Calculated properties

Crystal	System	Functional	Remark	Result
F-covered Ru(10-10) (1.1 F atoms per nm² on the terrace)	etch step *RuO2 + *F → RuO2F(g) (the Ru is an adatom, and takes F from the terrace), 0.92 nm² cell	transition-state theory on rev-vdW-DF2//r²SCAN+rVV10	not checked against measurements; its electronic state is in doubt; r2SCAN+rVV10's magnetism here may be an artefact; the products lie above the transition state	lg(k/s⁻¹) for passage over the barrier at 25 °C 0.6; lg(k/s⁻¹) for passage over the barrier at 250 °C 5.7; lg(k/s⁻¹) for passage over the barrier at 600 °C 8.4
zircon (ZrSiO<sub>4</sub>)	Al atom occupying a Si lattice site next to a H interstitial (Al<sub>Si</sub>–H<sub>i</sub>), charge -1, spin 1/2, about C1 symmetry, nucleus: O with 1 Si at 1.60 Å and 2 Zr at 2.19 to 2.20 Å, 2.19 Å from the atom with the most spin	PBEsol on HSE06 geometries	this charge is never the stable one	¹⁷O Fermi contact term 4.98 MHz; A<sub>dip</sub>(¹⁷O) (A∥ = A<sub>iso</sub> + 2A_dip) -0.78 MHz; atomic spin population (Voronoi partitioning) 0.030 electrons